Calculated properties

When Ba2Pt4Ga3Ge in P-4m2 is calculated with DFT (r2SCAN), the mean atomic volume is 21 Å^3/atom. We ran r²SCAN+U on As2 Cu1 O7 Sr1 in P21/c, #14 and found that its principal component of the electric field gradient at the strontium site is 3.39 ×10²¹ V/m², its EFG asymmetry parameter η at the Sr site is 0.88, its abs(C_Q) for Sr is 25.0 MHz, its highest NQR transition frequency for Sr is 3.90 MHz, its principal component of the electric field gradient at the copper site is -17.4 ×10²¹ V/m² and its EFG asymmetry parameter η at the Cu site is 0.11. We ran DFT (r2SCAN) on PtCrRhO6 in P-31c and found that its G is 104 GPa, its Young's modulus E is 272 GPa, its Poisson ratio is 0.31, its crystallographic density D_x is 8.20 g/cm³, its bulk modulus B is 236 GPa and its universal elastic anisotropy index is 0.96. When Bi2 In1 P2 Pt7 in I4/mmm, #139 is calculated with DFT (r2SCAN), the abs(C_Q) for Bi is 222 MHz, the highest NQR transition frequency for Bi is 37.1 MHz, the principal component of the electric field gradient at the phosphorus site is -3.03 ×10²¹ V/m² and the EFG asymmetry parameter η at the P site is 0.00.